At the ωB97M-V//ωB97X-D3(BJ) level, gaseous ScH (name: scandium monohydride) (remark: a ground state's spin is unsure; spin-contaminated; not a one-electron transition, so may not be a spectrum's first strong band) shows a Sc 4s character of the vertically ionized orbital of 60 %, a Sc 3d character of the vertically ionized orbital of 26 %, a proportion of the orbital losing an electron on vertical ionization that is not described by the free atoms' occupied shells of 12 % and a r_rms of the orbital vacated on vertical ionisation of 1.8 angstrom.
At the ωB97M-V//ωB97X-D3(BJ) level, gaseous ScMe2 (name: dimethylscandium) shows a Sc 4s character of the vertically ionized orbital of 49 %, a Sc 3d character of the vertically ionized orbital of 35 %, a proportion of the orbital losing an electron on vertical ionization that is not described by the free atoms' occupied shells of 15 % and a r_rms of the orbital vacated on vertical ionisation of 1.8 angstrom.